{"compound": "F-43m GaP(110) on Pnma Sb2S3(100)", "method": "r2SCAN+rVV10", "work of separation W_sep [J/m^2]": 0.354, "minimum atom–atom distance between film and substrate [Å]": 2.47, "interface dipole [eV]": 0.733}
{"compound": "P21/c Bi2O3(010)/R-3m Bi2GeTe4(0001), coincidence cell 2", "method": "r2SCAN+rVV10", "work of separation W_sep [J/m^2]": 0.240, "minimum atom–atom distance between film and substrate [Å]": 3.11, "interface dipole [eV]": -0.216}
{"compound": "C2/c Li3TaO4(001)/Fm-3m MgS(100)", "method": "r2SCAN+rVV10", "work of separation W_sep [J/m^2]": 0.682, "minimum atom–atom distance between film and substrate [Å]": 2.02, "interface dipole [eV]": -0.553}
{"compound": "Fm-3m Ir(100)/Fm-3m Cu(110), coincidence cell 3", "method": "r2SCAN+rVV10", "work of separation W_sep [J/m^2]": 4.27, "minimum atom–atom distance between film and substrate [Å]": 2.41, "work function difference (film minus the substrate) [eV]": 1.19}